First-principles data

| crystal | space group | case | method | remark | ¹⁷O A_iso [MHz] | uniaxial hyperfine constant b of the oxygen-17 nucleus (A∥ = a + 2b) [MHz] | ¹⁷O C_Q [MHz] | ∫(ρ↑ − ρ↓) dV over the atom's Voronoi cell [electrons] |
|---|---|---|---|---|---|---|---|---|
| monoclinic HfO2 | P21/c | Al on Hf's site next to interstitial Cu, charge -1, spin 1/2, about C1 symmetry, nucleus: O with 4 Hf at 2.13 to 2.28 Å, 3.04 Å from the atom with the most spin | DD-PBE0 on HSE06 geometries | this charge is never the stable one | -12.8 | -7.01 | -0.37 | 0.068 |